Al$_2$NiCo$_5$Nb$_4$ (#38)
functional: r²SCAN+rVV10
formation energy: -0.23 eV/atom

FeV$_{11}$ (#71)
functional: SevenNet-l3i5 (machine-learned potential)
lowest optical phonon at the zone centre (negative if imaginary): 76.43 cm⁻¹

Mg$_3$H$_4$Si$_2$O$_9$ (#157), 2D sheet, 2L
functional: LDA
cleavage energy: 1.24 J/m2

Cu$_2$MgO$_3$ (#59), $\mathrm{Bi_{Cu}}$ center, 25% Bi doping
functional: LDA
density of states within about 0.4 eV of the Fermi level: 0.355 states/eV per atom

Mg6In2N (P4/mmm), Sn substituting for In, 1 in 8
functional: OFR2
remark: doubtful: it includes the strain energy of another functional's geometry
substitution energy: -0.21 eV

Al$_2$GaIn$_2$B$_3$P$_8$ (#16)
functional: r²SCAN
calculated band gap: 0.86 eV

ordered In$_{0.5}$Ga$_{0.25}$Al$_{0.25}$Te (#121), $\mathrm{Te_{Ga}}^{0}$ center, periodic cell with 32 atoms
functional: HSE06
calculated gap between filled and empty levels: 0.000 eV

SnAgFrCl$_2$F$_4$ (#5)
functional: r²SCAN+SOC
energy of mixing from FrAgSnF6 and FrAgSnCl6 in the P312 structure: -17.56 meV/atom

ordered In$_{0.2}$Al$_{0.8}$Sb (#82)
functional: PBEsol
bulk modulus: 52 GPa

(100) NbCs$_2$SeCl$_5$ surface (#107), d$_{slab}$ = 10.9 Å
functional: HSE12
calculated band gap: 3.09 eV

MgCd2Zn2O5 (I-4m2)
functional: r²SCAN
lattice constant a: 3.338 Å
lattice constant c: 24.11 Å

Ni$_8$PtCo$_2$ (#12)
functional: SevenNet-l3i5 (machine-learned potential)
formation energy: -0.02 eV/atom

(100) CuScMg$_2$ surface (#139), d$_{slab}$ = 8.9 Å
functional: HSE06
work function: 3.36 eV

LaPtPdIn (P-6m2), (11-20) surface, 6.9 Å film
functional: HSE06
work function: 3.45 eV

La2AlSi2 (P4/mbm)
functional: r²SCAN+D3(BJ)
density of states within about 0.4 eV of the Fermi level: 0.443 states/eV per atom

In$_5$NP$_4$ (#82)
functional: HISS
calculated widest gap near the Fermi level: 1.340 eV
calculated gap between filled and empty levels: 1.340 eV